Relaxed structures from a DFT study of one NH3 molecule in amorphous SiOₓ with x = 1.75 (modelled as Si40O70)

They can include metastable forms, forms that only their symmetry keeps from distorting, and reference structures, such as a clean host or a free molecule. Many lattices were held, and may come from another functional. Learned potentials proposed many of the starting structures, and made any amorphous part.

A cell of the film with one added NH3 (3 H, 1 N, 70 O and 40 Si atoms), relaxed in r2SCAN+rVV10:
114
Lattice="11.6519 -0.2501 0.1872 -0.25 11.7529 0.1363 0.1864 0.1357 11.909" pbc="T T T"
O 5.39 3.071 0.205
O 11.39 2.794 0.507
N 2.184 11.315 0.454
Si 6.375 8.545 0.727
O 7.883 3.751 0.953
O 2.243 7.129 1.021
H 1.823 10.537 1.012
Si 11.224 4.284 1.148
O 7.881 8.484 1.328
Si 2.717 1.345 1.454
Si 9.044 4.521 1.802
O 1.175 1.024 1.978
O 8.704 6.091 1.995
O 5.382 8.223 1.977
O 2.952 2.848 2.218
O 0.316 4.682 2.387
Si 8.691 7.641 2.439
Si 2.196 7.831 2.498
O 10.168 8.287 2.495
O 1.09 9.048 2.526
O 4.18 10.422 2.456
Si 4.197 0.19 2.844
Si 4.235 8.871 2.929
O 5.626 0.939 3.108
Si 0.19 0.69 3.204
O 9.137 3.772 3.236
O 10.665 1.544 3.415
Si 11.273 9.082 3.363
O 11.004 10.678 3.363
O 1.73 6.672 3.528
Si 2.986 3.629 3.619
Si 1.223 5.116 3.65
O 8.134 1.417 3.776
O 4.381 4.471 3.774
O 7.993 7.751 3.897
Si 9.415 2.381 3.996
O 3.469 0.012 4.314
Si 6.605 1.444 4.28
O 6.669 5.521 4.504
O 4.604 8.792 4.507
O 0.967 0.775 4.636
O 6.271 2.937 4.796
O 11.246 8.441 4.842
O 2.95 2.543 4.85
Si 5.577 4.379 4.858
O 0.274 5.113 4.994
Si 7.184 6.957 5.064
Si 2.498 1.001 5.161
O 9.641 2.811 5.541
O 6.499 0.461 5.562
Si 5.348 8.174 5.814
O 2.477 5.484 6.208
O 8.206 6.692 6.309
O 4.98 4.638 6.354
Si 0.883 5.648 6.404
Si 11.145 8.196 6.431
O 4.351 7.186 6.62
O 0.452 7.188 6.683
Si 3.893 5.681 6.947
O 5.662 9.333 6.907
O -0.059 9.876 6.902
Si 7.197 0.421 7.028
O 8.752 0.884 7.003
Si 9.566 2.277 7.054
Si 9.033 7.732 7.274
O 8.238 9.169 7.372
Si 2.528 0.933 7.482
O 11.058 2.045 7.644
O 0.459 4.687 7.639
O 2.051 2.489 7.703
Si 6.878 9.963 7.775
O 6.386 1.455 8.004
O 8.764 3.296 8.03
Si 0.632 3.144 8.11
O 3.919 0.605 8.26
Si 0.004 10.616 8.331
O 1.161 11.724 8.305
O 3.676 5.467 8.521
O 10.253 11.034 9.042
Si 5.179 1.253 9.06
Si 8.976 6.863 9.426
O 0.333 9.467 9.427
O 6.621 9.83 9.39
O 9.404 5.308 9.544
Si 8.776 3.826 9.554
O 4.659 2.614 9.729
O 0.578 3.041 9.719
O 7.437 7.038 9.907
Si 3.607 5.955 10.051
O 5.77 0.269 10.229
O 7.327 3.834 10.27
O 2.249 6.793 10.344
O 4.844 6.96 10.333
O 9.973 7.637 10.435
O 9.694 2.905 10.497
Si 6.683 10.913 10.609
Si 9.796 11.295 10.596
O 8.192 11.549 10.652
Si 11.069 8.726 10.861
Si 11.12 2.347 10.987
O 3.631 4.644 11.007
O 10.922 0.748 11.083
Si 6.29 7.02 11.06
Si 4.22 3.145 11.203
O 10.258 9.996 11.462
H 1.678 11.664 11.642
Si 1.402 7.016 11.702
O 0.468 8.336 11.697
O 3.171 2.106 11.841
Si 6.869 4.127 11.813
O 0.44 5.737 11.864
H 3.224 11.144 11.892
O 6.452 5.676 11.952
O 6.344 10.171 12.001

A cell of the film with one added NH3 (3 H, 1 N, 70 O and 40 Si atoms), relaxed in r2SCAN+rVV10:
114
Lattice="11.6519 -0.2501 0.1872 -0.25 11.7529 0.1363 0.1864 0.1357 11.909" pbc="T T T"
O 5.395 3.044 0.186
O 11.457 2.788 0.496
Si 6.363 8.528 0.739
O 7.884 3.719 0.963
O 2.23 7.122 1.026
Si 11.228 4.263 1.151
O 7.874 8.458 1.332
Si 2.753 1.576 1.566
Si 9.047 4.496 1.805
O 1.258 0.981 1.891
O 8.726 6.075 1.996
O 5.382 8.246 2.009
O 2.927 3.054 2.229
O 0.306 4.688 2.404
Si 8.701 7.626 2.438
O 4.145 10.453 2.445
Si 2.178 7.865 2.481
O 10.168 8.291 2.508
O 1.085 9.075 2.522
Si 4.197 0.221 2.82
Si 4.213 8.901 2.925
Si 0.211 0.706 3.116
O 5.642 0.941 3.076
O 10.672 1.553 3.284
O 9.129 3.765 3.25
O 11.018 10.698 3.341
Si 11.279 9.098 3.359
O 1.683 6.731 3.534
Si 2.975 3.772 3.684
Si 1.178 5.184 3.669
O 8.146 1.406 3.795
O 4.386 4.577 3.808
O 8.012 7.74 3.902
Si 9.445 2.36 3.97
O 3.45 0.085 4.275
Si 6.606 1.447 4.266
O 0.97 0.881 4.543
O 6.711 5.508 4.519
O 4.577 8.828 4.517
O 2.964 2.616 4.831
O 6.245 2.942 4.76
Si 5.593 4.398 4.875
O 11.266 8.471 4.854
O 0.247 5.148 5.017
Si 2.481 1.083 5.144
Si 7.196 6.957 5.063
O 9.736 2.751 5.514
O 6.464 0.475 5.554
Si 5.351 8.17 5.795
O 2.481 5.51 6.208
O 8.176 6.706 6.34
H 2.161 9.926 6.348
O 4.998 4.652 6.372
Si 0.882 5.625 6.439
Si 11.123 8.18 6.437
H 3.726 10.421 6.459
O 4.359 7.196 6.628
O 0.43 7.17 6.719
O 5.672 9.338 6.887
O -0.098 9.862 6.927
Si 7.179 0.445 7.019
O 8.736 0.89 6.972
Si 9.612 2.248 7.041
Si 3.896 5.686 6.96
N 2.836 10.388 6.957
Si 9.014 7.756 7.285
O 8.237 9.205 7.338
Si 2.543 0.704 7.413
O 2.1 2.348 7.647
O 0.519 4.596 7.633
O 11.081 1.984 7.653
H 2.975 9.791 7.774
Si 6.881 9.988 7.764
O 6.37 1.47 8.001
O 8.813 3.282 8.009
Si 0.718 3.029 8.086
O 3.929 0.555 8.28
O 1.031 11.769 8.345
Si -0.072 10.618 8.36
O 3.671 5.465 8.531
Si 5.162 1.234 9.058
O 10.162 10.996 9.068
Si 8.941 6.898 9.437
O 0.274 9.447 9.431
O 6.622 9.844 9.375
Si 8.818 3.835 9.527
O 9.369 5.344 9.477
O 4.635 2.596 9.723
O 0.663 2.956 9.704
O 7.395 7.05 9.906
Si 3.582 5.913 10.074
O 5.776 0.278 10.234
O 7.373 3.791 10.265
O 2.229 6.764 10.353
O 4.815 6.915 10.378
O 9.792 2.997 10.485
O 9.923 7.638 10.484
Si 6.665 10.91 10.617
Si 9.762 11.294 10.632
O 8.163 11.556 10.7
Si 11.035 8.727 10.891
Si 11.179 2.341 10.971
O 3.591 4.589 11.018
O 10.875 0.763 11.089
Si 6.272 6.993 11.081
Si 4.217 3.099 11.197
O 10.234 9.999 11.498
Si 1.383 7.014 11.71
O 0.446 8.325 11.703
Si 6.889 4.087 11.797
O 3.204 2.024 11.891
O 6.471 5.636 11.942
O 0.421 5.736 11.879
O 6.331 10.139 11.994

A cell of the film with one added NH3 (3 H, 1 N, 70 O and 40 Si atoms), relaxed in r2SCAN+rVV10:
114
Lattice="11.6519 -0.2501 0.1872 -0.25 11.7529 0.1363 0.1864 0.1357 11.909" pbc="T T T"
O 5.408 3.007 0.2
O 11.4 2.768 0.522
Si 6.347 8.515 0.705
H 8.702 0.728 0.875
N 8.877 11.562 0.868
O 7.887 3.696 0.984
O 2.237 7.093 1.031
H 8.183 10.862 1.14
Si 11.226 4.261 1.153
O 7.847 8.486 1.346
H 9.651 11.465 1.526
Si 2.775 1.568 1.6
Si 9.047 4.511 1.806
O 1.273 0.996 1.931
O 5.338 8.24 1.948
O 8.697 6.084 1.97
O 2.94 3.055 2.238
O 0.3 4.676 2.408
Si 8.673 7.628 2.439
Si 2.156 7.868 2.466
O 10.137 8.295 2.52
O 1.056 9.075 2.496
O 4.149 10.446 2.477
Si 4.211 0.205 2.872
Si 4.193 8.878 2.909
Si 0.222 0.701 3.141
O 5.668 0.912 3.094
O 10.971 10.725 3.241
O 10.704 1.573 3.339
O 9.156 3.792 3.258
Si 11.258 9.119 3.34
O 1.662 6.74 3.526
O 8.167 1.429 3.736
Si 2.953 3.757 3.703
Si 1.169 5.193 3.667
O 4.377 4.531 3.839
O 7.971 7.726 3.892
Si 9.454 2.387 3.987
O 3.493 0.073 4.343
Si 6.642 1.429 4.274
O 6.7 5.482 4.529
O 4.564 8.728 4.483
O 0.967 0.756 4.579
O 2.883 2.58 4.832
O 6.254 2.912 4.782
Si 5.593 4.366 4.895
O 11.242 8.592 4.862
O 0.237 5.19 5.014
Si 7.185 6.935 5.074
Si 2.469 1.029 5.171
O 6.573 0.442 5.547
O 9.684 2.764 5.539
Si 5.335 8.152 5.795
O 2.483 5.523 6.192
O 8.22 6.666 6.303
O 4.985 4.608 6.387
Si 0.889 5.731 6.407
Si 11.135 8.278 6.447
O 4.392 7.163 6.667
O 0.489 7.282 6.659
O 5.65 9.364 6.822
Si 7.223 0.397 7.042
O 8.773 0.878 7.029
Si 3.894 5.663 6.964
Si 9.585 2.271 7.073
O 11.499 9.691 7.169
Si 9.037 7.716 7.266
O 8.207 9.132 7.344
Si 2.453 0.969 7.485
O 0.466 4.768 7.636
O 11.078 2.106 7.671
O 2.057 2.552 7.701
Si 6.856 9.929 7.749
O 6.356 1.417 7.985
O 8.76 3.291 8.033
Si 0.649 3.228 8.118
O 3.869 0.594 8.186
O 1.057 11.817 8.303
Si -0.076 10.676 8.43
O 3.646 5.397 8.524
Si 5.131 1.181 9.018
O 10.185 10.984 9.219
O 6.523 9.724 9.34
Si 9.006 6.846 9.419
O 9.427 5.288 9.547
O 0.403 9.512 9.462
Si 8.799 3.807 9.564
O 4.628 2.53 9.731
O 0.611 3.183 9.729
O 7.477 7 9.948
Si 3.609 5.863 10.063
O 5.686 0.17 10.166
O 7.349 3.812 10.288
O 4.872 6.839 10.323
O 2.273 6.725 10.359
O 10.034 7.634 10.372
O 9.717 2.89 10.514
Si 6.63 10.848 10.521
O 8.1 11.524 10.464
Si 9.715 11.314 10.846
Si 11.112 8.729 10.853
O 11.06 0.767 10.967
Si 11.178 2.355 10.961
O 3.619 4.544 11.017
Si 6.303 6.958 11.067
Si 4.233 3.052 11.205
O 10.278 9.925 11.537
Si 1.41 6.979 11.7
O 0.476 8.283 11.689
Si 6.881 4.084 11.828
O 3.223 1.987 11.919
O 0.453 5.695 11.868
O 6.466 5.631 11.991
O 6.376 10.137 11.959

A cell of the film with one added NH3 (3 H, 1 N, 70 O and 40 Si atoms), relaxed in r2SCAN+rVV10:
114
Lattice="11.6519 -0.2501 0.1872 -0.25 11.7529 0.1363 0.1864 0.1357 11.909" pbc="T T T"
O 5.386 3.036 0.193
H 2.067 10.22 0.317
O 11.414 2.776 0.548
Si 6.343 8.531 0.709
O 7.858 3.717 0.992
O 2.136 6.978 1.067
Si 11.199 4.279 1.157
O 7.861 8.441 1.283
Si 2.759 1.56 1.6
Si 9.026 4.5 1.825
O 1.273 0.938 1.918
O 8.684 6.069 2.019
O 5.374 8.258 1.983
O 2.888 3.044 2.248
O 0.304 4.759 2.385
Si 8.663 7.631 2.422
Si 2.157 7.859 2.442
O 10.135 8.282 2.483
O 1.048 9.06 2.472
O 4.183 10.474 2.483
Si 4.233 0.232 2.863
Si 4.187 8.897 2.888
Si 0.22 0.668 3.14
O 5.67 0.978 3.075
O 10.727 1.564 3.348
O 9.154 3.767 3.267
Si 11.251 9.084 3.329
O 10.983 10.686 3.313
O 1.7 6.768 3.573
Si 2.939 3.766 3.703
Si 1.175 5.226 3.665
O 8.182 1.412 3.785
O 4.372 4.528 3.819
O 7.954 7.778 3.871
Si 9.474 2.367 3.992
O 3.526 0.099 4.338
Si 6.643 1.469 4.263
O 6.675 5.536 4.507
O 4.52 8.764 4.483
O 0.993 0.759 4.572
O 6.287 2.961 4.768
O 11.232 8.471 4.824
O 2.883 2.602 4.851
Si 5.591 4.399 4.877
O 0.235 5.17 5.011
Si 7.159 6.99 5.048
Si 2.489 1.041 5.16
O 6.51 0.491 5.543
O 9.728 2.76 5.543
Si 5.3 8.183 5.787
O 2.467 5.492 6.213
O 8.186 6.724 6.288
O 4.984 4.635 6.373
Si 0.871 5.668 6.425
Si 11.136 8.213 6.414
O 4.353 7.181 6.644
O 0.442 7.21 6.698
O 5.628 9.361 6.86
O -0.06 9.887 6.891
Si 7.196 0.438 7.015
O 8.758 0.88 7.006
Si 3.885 5.675 6.962
Si 9.601 2.256 7.067
Si 9.012 7.768 7.247
O 8.218 9.209 7.294
Si 2.527 0.935 7.475
O 0.462 4.685 7.649
O 11.084 2.029 7.682
O 2.072 2.492 7.726
Si 6.853 9.975 7.728
O 6.386 1.477 7.989
O 8.794 3.279 8.036
Si 0.653 3.147 8.138
O 3.939 0.575 8.197
Si 0.014 10.611 8.327
O 1.176 11.714 8.292
O 3.649 5.421 8.528
Si 5.177 1.216 9.032
O 10.27 11.038 9.036
O 6.628 9.805 9.345
Si 8.928 6.902 9.4
O 0.335 9.453 9.416
Si 8.793 3.85 9.549
O 9.366 5.349 9.477
O 4.614 2.543 9.734
O 0.615 3.043 9.748
O 7.392 7.034 9.904
Si 3.569 5.882 10.068
O 5.781 0.233 10.186
O 7.347 3.815 10.281
O 2.219 6.728 10.353
O 4.809 6.876 10.351
O 9.927 7.674 10.407
O 9.747 3.005 10.525
Si 6.696 10.882 10.568
Si 9.803 11.3 10.585
O 8.195 11.533 10.615
Si 11.057 8.724 10.849
H 2.838 9.755 10.825
Si 11.141 2.365 11.009
O 3.577 4.552 11.01
O 10.879 0.779 11.076
Si 6.255 6.987 11.067
Si 4.21 3.071 11.207
O 10.275 10.009 11.456
Si 1.351 6.965 11.698
O 0.434 8.294 11.677
Si 6.87 4.099 11.82
O 0.351 5.704 11.808
N 3.071 9.911 11.807
H 3.829 10.592 11.83
O 3.211 1.992 11.919
O 6.452 5.647 11.962
O 6.358 10.153 11.965

A cell of the film with one added NH3 (3 H, 1 N, 70 O and 40 Si atoms), relaxed in r2SCAN+rVV10:
114
Lattice="11.6519 -0.2501 0.1872 -0.25 11.7529 0.1363 0.1864 0.1357 11.909" pbc="T T T"
O 5.418 3.036 0.21
O 11.5 2.74 0.543
Si 6.398 8.49 0.68
O 7.889 3.723 1.022
O 2.242 7.106 0.985
Si 11.262 4.227 1.176
O 7.923 8.258 1.166
H 8.815 10.499 1.528
Si 2.816 1.55 1.606
Si 9.092 4.466 1.843
H 7.449 11.369 1.793
O 1.324 0.96 1.951
O 5.436 8.246 1.968
O 8.832 6.038 2.071
O 2.981 3.032 2.255
N 8.209 10.873 2.255
O 0.361 4.657 2.413
Si 8.726 7.614 2.402
Si 2.218 7.848 2.443
O 4.208 10.445 2.433
O 10.172 8.328 2.457
O 1.104 9.037 2.495
Si 4.284 0.2 2.845
H 8.737 11.569 2.771
Si 4.26 8.883 2.889
O 5.732 0.926 3.079
Si 0.289 0.67 3.179
O 9.205 3.739 3.287
Si 11.302 9.07 3.337
O 10.751 1.522 3.384
O 11.081 10.678 3.366
O 1.76 6.702 3.503
Si 3.017 3.742 3.714
Si 1.232 5.168 3.671
O 4.42 4.559 3.824
O 7.985 7.766 3.831
O 8.222 1.418 3.87
Si 9.525 2.362 4.04
O 3.568 0.051 4.316
Si 6.667 1.448 4.29
O 6.742 5.516 4.504
O 4.59 8.773 4.48
O 1.061 0.801 4.606
O 6.296 2.946 4.756
O 11.262 8.408 4.812
O 3.018 2.57 4.855
Si 5.64 4.4 4.875
O 0.286 5.161 5.01
Si 7.218 6.982 5.023
Si 2.58 1.02 5.167
O 6.51 0.487 5.577
O 9.805 2.775 5.578
Si 5.364 8.172 5.781
O 2.52 5.485 6.197
O 8.251 6.728 6.259
O 5.043 4.635 6.374
Si 0.925 5.655 6.423
Si 11.185 8.193 6.41
O 4.402 7.176 6.63
O 0.496 7.195 6.702
O -0.005 9.883 6.848
O 5.692 9.343 6.858
Si 7.237 0.429 7.029
O 8.799 0.874 6.987
Si 3.935 5.671 6.952
Si 9.652 2.24 7.09
Si 9.062 7.759 7.243
O 8.279 9.204 7.302
Si 2.592 0.904 7.478
O 0.52 4.66 7.639
O 11.13 2.002 7.711
O 2.122 2.461 7.713
Si 6.909 9.963 7.731
O 6.445 1.465 8.018
Si 0.711 3.124 8.136
O 8.841 3.247 8.068
O 3.997 0.559 8.213
Si 0.056 10.592 8.295
O 1.234 11.679 8.28
O 3.682 5.404 8.513
O 10.317 11.038 8.997
Si 5.23 1.201 9.054
O 6.674 9.79 9.345
Si 8.938 6.884 9.388
O 0.324 9.408 9.368
O 9.39 5.338 9.482
Si 8.842 3.831 9.573
O 4.664 2.532 9.747
O 0.687 3.04 9.746
O 7.387 7.001 9.853
Si 3.581 5.857 10.053
O 5.83 0.219 10.207
O 7.4 3.774 10.309
O 2.22 6.692 10.325
O 4.808 6.861 10.349
O 9.912 7.667 10.412
Si 9.847 11.302 10.543
O 9.82 3.018 10.551
Si 6.745 10.869 10.565
O 8.239 11.541 10.58
Si 11.064 8.707 10.821
O 10.935 0.769 11.04
Si 11.212 2.352 11.003
O 3.6 4.535 11.003
Si 6.267 6.97 11.035
Si 4.247 3.06 11.215
O 10.297 10.008 11.423
O 0.444 8.281 11.647
Si 1.387 6.974 11.682
Si 6.91 4.089 11.837
O 3.246 1.984 11.923
O 6.49 5.639 11.941
O 0.429 5.697 11.884
O 6.454 10.129 11.966

A cell of the film with one added NH3 (3 H, 1 N, 70 O and 40 Si atoms), relaxed in r2SCAN+rVV10:
114
Lattice="11.6519 -0.2501 0.1872 -0.25 11.7529 0.1363 0.1864 0.1357 11.909" pbc="T T T"
O 5.339 3.03 0.242
O 11.318 2.798 0.516
Si 6.393 8.52 0.758
O 7.86 3.633 0.931
O 2.188 7.15 0.983
Si 11.173 4.293 1.177
H 9.603 9.848 1.265
O 7.909 8.413 1.362
H 10.789 10.965 1.455
Si 2.73 1.584 1.65
Si 8.975 4.441 1.813
O 1.242 0.997 2.034
O 5.36 8.293 1.994
N 10.153 10.345 1.967
O 8.488 5.958 2.065
O 2.945 3.05 2.319
O 0.306 4.626 2.408
Si 2.081 7.908 2.433
O 0.973 9.096 2.405
Si 8.675 7.503 2.483
O 10.205 7.95 2.543
O 4.09 10.46 2.482
H 9.523 10.957 2.493
Si 4.17 0.221 2.866
Si 4.15 8.892 2.911
O 5.625 0.918 3.111
O 9.121 3.647 3.215
Si 11.16 9.172 3.267
Si 0.333 0.757 3.391
O 10.639 1.404 3.397
O 1.631 6.742 3.478
Si 3.028 3.834 3.738
Si 1.166 5.191 3.66
O 8.12 1.327 3.833
O 4.412 4.695 3.786
O 7.951 7.782 3.909
Si 9.421 2.282 4.001
O 11.435 10.706 3.957
O 3.418 0.135 4.327
Si 6.576 1.459 4.293
O 4.505 8.767 4.497
O 6.744 5.529 4.551
O 1.082 1.334 4.706
O 6.259 2.987 4.695
O 11.099 8.382 4.738
O 3.231 2.72 4.93
Si 5.603 4.439 4.863
O 0.249 5.152 5.016
Si 7.163 6.997 5.089
Si 2.626 1.229 5.232
O 9.684 2.75 5.526
O 6.403 0.555 5.622
Si 5.293 8.185 5.798
O 2.467 5.519 6.247
O 8.164 6.754 6.348
Si 11.103 8.234 6.327
O 4.993 4.662 6.361
Si 0.865 5.698 6.421
O 0.422 7.24 6.649
O 4.349 7.202 6.674
O -0.074 9.945 6.727
O 5.635 9.377 6.848
O 8.722 0.875 6.995
Si 3.896 5.688 6.978
Si 7.154 0.451 7.061
Si 9.557 2.257 7.051
Si 9.024 7.79 7.284
O 8.215 9.224 7.395
Si 2.561 0.967 7.512
O 11.039 2.069 7.678
O 0.447 4.718 7.651
O 2.037 2.505 7.771
Si 6.827 9.982 7.762
O 8.711 3.272 7.994
O 6.385 1.472 8.085
Si 0.612 3.177 8.137
Si 0.002 10.624 8.178
O 1.201 11.686 8.214
O 3.932 0.58 8.287
O 3.707 5.422 8.551
O 10.294 11.121 8.901
Si 5.169 1.219 9.121
O 0.233 9.391 9.208
Si 8.911 6.85 9.406
O 6.536 9.812 9.369
Si 8.703 3.79 9.522
O 9.289 5.282 9.491
O 0.544 3.076 9.747
O 4.577 2.548 9.794
O 7.383 7.047 9.922
Si 3.574 5.891 10.085
O 5.77 0.249 10.286
O 7.26 3.752 10.26
O 2.197 6.707 10.325
O 4.794 6.899 10.422
O 9.956 7.54 10.43
Si 9.789 11.321 10.434
O 9.651 2.897 10.464
O 8.184 11.548 10.508
Si 6.683 10.885 10.587
Si 11.05 8.677 10.698
Si 11.07 2.352 10.984
O 3.558 4.575 11.044
O 10.869 0.741 11.053
Si 6.264 6.978 11.101
O 10.21 9.964 11.233
Si 4.161 3.085 11.257
O 0.473 8.373 11.551
Si 1.353 7.023 11.669
Si 6.836 4.055 11.812
O 0.36 5.772 11.903
O 3.126 2.039 11.965
O 6.464 5.614 11.955
O 6.474 10.145 12.003

A cell of the film with one added NH3 (3 H, 1 N, 70 O and 40 Si atoms), relaxed in r2SCAN+rVV10:
114
Lattice="11.7108 -0.0934 -0.024 -0.0935 11.9076 -0.0671 -0.0239 -0.0672 11.7924" pbc="T T T"
Si 10.553 4.66 0.012
O 11.222 6.138 0.15
O 2.141 5.924 0.237
Si 7.892 5.987 0.193
O 9.001 4.827 0.443
Si 8.384 0.344 0.494
O 0.218 1.228 0.465
O 4.133 4.207 0.48
Si 5.739 3.987 0.558
O 6.455 5.429 0.652
O 10.576 10.058 0.715
O 6.878 11.491 0.74
Si 6.326 9.959 0.806
O 11.321 3.653 0.991
O 8.276 7.309 1.018
Si 0.331 2.415 1.547
O 4.867 9.979 1.514
O 1.917 2.643 1.797
O 8.923 1.007 1.886
O 5.994 3.215 1.973
Si 7.756 8.506 1.969
Si 10.481 9.87 2.324
O 2.685 8.757 2.468
O 9.06 9.176 2.666
O 0.017 9.065 2.792
Si 3.885 9.817 2.768
O 11.23 1.885 2.88
Si 9.96 0.888 3.134
Si 2.838 3.077 3.067
O 6.834 7.875 3.14
O 3.197 11.258 3.077
O 10.478 11.291 3.116
Si 5.108 3.598 3.295
Si 1.373 8.454 3.397
O 2.091 4.395 3.622
O 5.178 5.204 3.577
O 1.152 6.868 3.634
O 4.789 9.338 4.038
O 2.672 1.808 4.109
Si 3.315 0.355 4.409
Si 5.919 8.219 4.433
O 9.201 1.313 4.518
Si 1.864 5.713 4.523
O 5.691 2.897 4.642
O 1.684 9.174 4.797
O 4.862 0.472 4.856
Si 4.888 6.179 4.862
O 3.28 6.318 5.034
H 11.555 2.847 5.201
H 1.365 2.364 5.434
O 2.271 11.678 5.51
Si 5.839 1.567 5.574
O 6.923 8.823 5.569
Si 8.133 0.97 5.73
O 0.977 5.199 5.752
O 8.1 11.248 5.768
N 0.546 2.722 5.935
Si 1.996 10.162 6.007
O 5.464 5.455 6.18
H 0.182 1.95 6.495
Si 7.236 10.099 6.513
O 3.336 9.625 6.746
O 5.8 10.753 6.876
O 0.718 10.207 6.979
O 8.602 1.702 7.132
O 5.234 1.784 7.093
Si 0.851 4.282 7.155
O 7.183 3.896 7.374
Si 6.256 5.206 7.54
O 0.862 7.624 7.491
O 11.019 3.927 7.614
Si 4.468 10.295 7.67
O 7.167 6.505 7.878
O 8.019 9.714 7.858
O 1.811 3.204 8.017
Si 0.382 9.057 8.07
Si 8.183 2.896 8.215
Si 1.432 6.29 8.275
O 10.517 8.999 8.315
O 3.889 11.667 8.305
O 3.073 6.488 8.421
Si 4.757 1.175 8.531
O 9.614 5.828 8.645
Si 9.987 4.246 8.79
O 5.216 4.96 8.754
O 4.926 9.212 8.751
Si 9.009 8.95 8.883
Si 8.333 6.764 8.986
O 3.756 2.163 9.302
Si 2.192 2.542 9.429
O 1.245 9.432 9.374
O 6.03 0.957 9.519
Si 4.115 5.881 9.515
O 1.313 1.23 9.822
O 0.863 6.486 9.808
Si 7.061 2.072 10.127
O 10.6 4.007 10.288
O 4.876 7.111 10.27
Si 4.784 8.718 10.272
O 8.985 9.66 10.347
O 10.904 11.441 10.32
O 7.775 6.264 10.42
O 2.046 3.588 10.666
O 3.39 9.226 10.895
Si 1.806 9.494 10.877
Si 0.658 0.3 10.973
O 6.234 3.136 11.046
O 6.03 9.311 11.106
O 8.124 1.414 11.159
Si 3.031 4.765 11.225
Si 9.781 10.728 11.274
Si 0.891 6.729 11.397
O 1.543 11.005 11.411
O 1.075 8.308 11.725

A cell of the film with one added NH3 (3 H, 1 N, 70 O and 40 Si atoms), relaxed in r2SCAN+rVV10:
114
Lattice="11.7108 -0.0934 -0.024 -0.0935 11.9076 -0.0671 -0.0239 -0.0672 11.7924" pbc="T T T"
Si 10.555 4.695 -0.047
O 1.158 8.417 -0.001
Si 7.884 6.039 0.128
O 11.222 6.176 0.124
O 2.134 5.918 0.24
O 8.982 4.858 0.298
O 0.156 1.294 0.421
H 3.99 1.741 0.404
O 4.147 4.197 0.408
Si 8.352 0.271 0.545
Si 5.763 4.021 0.516
O 6.438 5.483 0.559
O 10.612 10.027 0.728
Si 6.292 9.906 0.881
O 6.84 11.448 0.871
O 11.255 3.693 0.978
O 8.29 7.3 1.034
H 3.433 0.39 1.132
H 5.032 0.746 1.192
N 4.099 1.155 1.232
Si 0.285 2.461 1.531
O 4.818 9.855 1.568
O 1.863 2.714 1.719
O 8.933 0.951 1.901
O 6.051 3.293 1.936
Si 7.76 8.472 2.012
Si 10.508 9.838 2.342
O 2.678 8.593 2.61
O 9.06 9.184 2.668
O 0.004 8.973 2.821
O 11.214 1.887 2.852
Si 3.86 9.691 2.853
Si 2.869 3.019 2.973
Si 9.989 0.861 3.142
O 3.139 11.115 3.124
O 10.534 11.267 3.115
O 6.878 7.824 3.203
Si 5.112 3.588 3.251
O 2.174 4.403 3.511
Si 1.329 8.373 3.52
O 5.177 5.194 3.576
O 1.084 6.802 3.85
O 2.649 1.757 3.996
O 4.812 9.267 4.101
Si 3.314 0.342 4.352
O 9.205 1.262 4.51
Si 5.948 8.153 4.493
O 5.736 2.881 4.583
Si 1.908 5.582 4.55
O 4.885 0.462 4.737
Si 4.893 6.117 4.89
O 1.596 9.2 4.868
O 3.284 6.254 5.096
Si 5.847 1.539 5.497
O 2.353 11.696 5.53
O 6.942 8.771 5.631
Si 8.136 0.935 5.709
O 1.13 4.845 5.767
O 8.095 11.211 5.764
Si 1.998 10.213 6.034
O 5.466 5.359 6.192
Si 7.215 10.092 6.526
O 3.304 9.597 6.785
O 5.764 10.744 6.824
O 5.214 1.752 7.011
O 0.743 10.343 7.034
O 8.581 1.663 7.123
Si 0.926 4.512 7.334
O 7.177 3.863 7.462
O 11.093 3.991 7.548
O 0.872 7.752 7.499
Si 6.266 5.186 7.556
Si 4.46 10.291 7.662
O 7.188 6.495 7.819
O 1.753 3.234 7.94
O 7.95 9.769 7.919
Si 0.349 9.184 8.077
Si 8.221 2.846 8.219
O 10.475 9.088 8.223
Si 1.496 6.502 8.333
O 3.885 11.663 8.298
O 3.125 6.625 8.44
Si 4.741 1.183 8.461
O 9.608 5.804 8.624
Si 10.027 4.23 8.735
O 5.225 5.032 8.787
O 4.963 9.233 8.754
Si 8.349 6.783 8.923
Si 8.996 8.973 8.857
O 3.716 2.178 9.2
Si 2.156 2.555 9.358
O 1.139 9.481 9.441
O 6.003 1 9.471
Si 4.137 5.959 9.546
O 1.272 1.26 9.79
O 0.897 6.61 9.836
Si 7.076 2.043 10.126
O 10.676 4.034 10.23
O 4.861 7.179 10.339
Si 4.784 8.787 10.285
O 10.863 11.442 10.337
O 7.761 6.394 10.376
O 9.022 9.59 10.362
O 2.05 3.632 10.573
O 3.377 9.331 10.85
Si 1.787 9.56 10.907
Si 0.608 0.346 10.957
O 6.268 3.144 11.019
O 6.017 9.375 11.137
O 8.052 1.31 11.189
Si 3.027 4.787 11.195
Si 9.775 10.68 11.302
Si 0.91 6.782 11.441
O 1.521 11.077 11.43
